Compound; Symmetry; System; Method; Calculated Eg (direct) [eV]; Elastic strain energy [meV/atom]; Average in-plane stress (σxx + σyy)/2 (tensile > 0) [GPa]
Mg2Zn3SSe4; R3m, no. 160; (10-10) in-plane biaxial strain of +1.6%; PBE0; 3.122; 3.772; 1.580